First-principles data

formula, case, theory, remark, thermochemical threshold at 0 K [eV]
the gas-phase dissociative ionization e⁻ + SeH(NHMe) → SeH⁺ + NHMe + 2 e⁻, -, B2GP-PLYP-D3(BJ)//ωB97X-D3(BJ), not checked against measurements, 11.87
gas-phase dissociative ionization e⁻ + APTES → CH3CH2OSi(CH2CH2CH2)(OCH2CH3)2⁺ (rearranged) + NH2 + 2 e⁻, parent molecule: (3-aminopropyl)triethoxysilane, ωB97M-V//ωB97X-D3(BJ), not checked against measurements, 9.14
the gas-phase ion-pair formation e⁻ + Al(NEtMe2) → Al⁻ + NEtMe2⁺ + e⁻, -, r2SCAN-D4//ωB97X-D3(BJ), not checked against measurements, 7.46
neutral loss of NCO on electron ionization of gaseous SiF(NCO) (products: SiF⁺ + NCO + 2 e⁻), -, B2GP-PLYP-D3(BJ)//ωB97X-D3(BJ), not checked against measurements, 12.34